DFT results

Crystal & Functional & Remark & Static dielectric constant \\
\hline
amorphous Hf53La24Ta16Ti7 oxide & r2SCAN & a learned potential made the glass & 20.747 \\
amorphous Sn–In–Ge–Si–O (23.2 at.% Sn, 5.1 at.% In, 4.1 at.% Ge, 1.7 at.% Si and 65.8 at.% O) & r2SCAN & a learned potential made the glass & 14.076 \\
amorphous GeSeS (atomic ratio Ge:Se:S = 42:30:28) & r2SCAN & a learned potential made the glass & 13.312 \\
amorphous Zr–Ti–Si–O (13 at.% Zr, 11.7 at.% Ti, 8.7 at.% Si and 66.7 at.% O) & r2SCAN & a learned potential made the glass & 16.600 \\
amorphous As29Sb10In9Se52 & r2SCAN & a learned potential made the glass & 17.688 \\
amorphous Hf–Al–Y–O (21.1 at.% Hf, 12.5 at.% Al, 2.1 at.% Y and 64.2 at.% O) & r2SCAN & a learned potential made the glass & 14.357 \\
amorphous InGeSeS (atomic ratio In:Ge:Se:S = 11:48:16:25) & r2SCAN & a learned potential made the glass & 22.641 \\
amorphous B46Al28Si26 oxynitride with 50% N & r2SCAN & a learned potential made the glass & 6.560 \\
amorphous Al–Si–Mg–O (24.5 at.% Al, 11.1 at.% Si, 2.7 at.% Mg and 61.7 at.% O) & r2SCAN & a learned potential made the glass & 7.644 \\
amorphous AsSeS (atomic ratio As:Se:S = 33:43:24) & r2SCAN & a learned potential made the glass & 9.676 \\
amorphous Y–Si–Zr–O (18.6 at.% Y, 11.7 at.% Si, 6.2 at.% Zr and 63.6 at.% O) & r2SCAN & a learned potential made the glass & 13.682 \\
amorphous Si–B–O–N (27.2 at.% Si, 9.1 at.% B, 54.8 at.% O and 8.9 at.% N) & r2SCAN & a learned potential made the glass & 4.115 \\
amorphous GeAsTe (atomic ratio Ge:As:Te = 18:9:73) & r2SCAN & a learned potential made the glass & 29.450 \\
amorphous Hf$_{25.7}$Ti$_{7.7}$O$_{66.7}$ & r2SCAN & a learned potential made the glass & 21.722 \\
amorphous Si–Al–O–N (36.2 at.% Si, 5.4 at.% Al, 14 at.% O and 44.4 at.% N) & r2SCAN & a learned potential made the glass & 8.037 \\
amorphous In–Zn–Sn–Si–O (12 at.% In, 10.5 at.% Zn, 8.9 at.% Sn, 7.4 at.% Si and 61.2 at.% O) & r2SCAN & a learned potential made the glass & 11.961 \\